Calculated properties

Q: What does GGA-PBEsol give for Mo3TiCN3 [P3m1] (-0.8% (0001) biaxial strain)?
A: The density of states within about 0.2 eV of the Fermi level is 0.296 states/eV per atom, the energy relative to the unstrained cell is 3.050 meV/atom and the mean in-plane stress, positive in tension is -6.153 GPa.